{"formula": "ordered NaTa0.5Nb0.5O3", "sg": "Pmm2, #25", "xc": "GGA-PBEsol", "average volume per atom [Å³ per atom]": 12.3}
{"formula": "TaAlS4", "sg": "Cmmm, #65", "case": "uniaxial strain ε = +1% along [100]", "xc": "MACE-MPA-0 (machine-learned potential)", "average volume per atom [Å³ per atom]": 20.9}
{"formula": "CdHg2Te3", "sg": "Imm2", "case": "+2.4% biaxial strain in the (001) plane", "xc": "LDA", "average volume per atom [Å³ per atom]": 34.2}
{"formula": "Li2NiCuO4", "sg": "I-4m2", "xc": "PET-OMat-S (machine-learned potential)", "average volume per atom [Å³ per atom]": 8.7}